{"compound": "Na5AgAs2", "space_group": "Pmmn", "method": "DFT (r2SCAN)", "enthalpy of formation [eV/atom]": -0.47}
{"compound": "U-Ir-Zn compound UIr₂Zn₃", "space_group": "P6/mmm", "method": "DFT (PBE)", "enthalpy of formation [eV/atom]": -0.26}
{"compound": "Mg2Co2O(OH)7", "space_group": "P1", "method": "DFT (r2SCAN)", "enthalpy of formation [eV/atom]": -1.51}
{"compound": "thallium aluminum telluride (TlAlTe₂)", "space_group": "P2₁/c", "method": "r2SCAN+rVV10", "enthalpy of formation [eV/atom]": -0.51}
{"compound": "Bi6Cd3Te2Cl8", "space_group": "C2/m", "method": "r2SCAN+rVV10", "enthalpy of formation [eV/atom]": -0.86}
{"compound": "KSb(BF₄)F₃", "space_group": "P3", "method": "DFT (PBE)", "enthalpy of formation [eV/atom]": -2.71}
{"compound": "cesium aluminum fluoride (CsAlF₄)", "space_group": "C2/c", "method": "DFT (PBE)", "enthalpy of formation [eV/atom]": -3.31}
{"compound": "Ag3Hf2F14", "space_group": "C2/m", "method": "DFT (r2SCAN)", "enthalpy of formation [eV/atom]": -2.74}